First-principles data

Crystal; Space group; System; Theory; Remark; ¹¹⁵In hyperfine A-tensor eigenvalue with the smallest absolute value [MHz]; ¹¹⁵In A-tensor principal component (middle in magnitude) [MHz]; Largest-magnitude principal component of the indium-115 hyperfine interaction [MHz]
bixbyite In2O3; Ia-3; Cd on In's site, charge 0, spin 1/2, on the In site with 6 O at a mean 2.19 Å, about C2 symmetry, nucleus: In with 6 O at 2.14 to 2.23 Å, 4.33 Å from the atom with the most spin, mean of 2 alike; DFT-HSE06; the isotropic part lacks core polarization; -31.8; -31.9; -33.7